First-principles data

Formula	Symmetry	Case	Theory	Remark	Result
CrVAsO6	P42nm	at 600 K	r2SCAN+U	-	κ_lat 11 W/m-K; phonon thermal conductivity of the isotopically pure crystal 11 W/m-K; lattice thermal conductivity including grain-boundary scattering (100 nm grains) 7.8 W/m-K; lattice heat diffusivity 2.9 mm²/s; isochoric volumetric heat capacity 3.90 MJ/(m³ K); heat-capacity-weighted anharmonic linewidth (% of frequency) 2.2
La3MnGa5O14	No. 150	-	r2SCAN+U	-	largest phonon frequency in the Brillouin zone 770 cm-1; average phonon wavenumber 352 cm-1; Debye temperature θD from the average phonon frequency 675 K; width of the largest phonon bandgap 29 cm-1; zero-point energy (ZPE) 65.5 meV/atom; specific heat cv at 298 K 0.421 J/(g K)
Mg2VO3	No. 71	-	r2SCAN+U	-	F_vib(50 K) 71 meV/atom; F_vib(100 K) 71 meV/atom; F_vib(200 K) 66 meV/atom; F_vib(298 K) 54 meV/atom; F_vib(600 K) -17 meV/atom; F_vib(1000 K) -166 meV/atom
DyAgTe2	No. 113	-	r2SCAN + spin-orbit coupling	The undoped crystal's own electrons and holes change the coefficient by 10 μV/K or more up to 10¹⁸ per cm³ at 900 K, and the second set's often at heavier doping and lower temperature too. Those values hang on the gap, and on giving electrons and holes the same relaxation time. r2SCAN usually makes a gap too narrow. In the DFT code and without spin-orbit coupling, HSE06 gives these bands a gap of 1.42 eV	600 K conductivity-to-relaxation-time ratio (undoped) 0.00024 ×10¹⁸ per Ω m s; 900 K conductivity-to-relaxation-time ratio (undoped) 0.014 ×10¹⁸ per Ω m s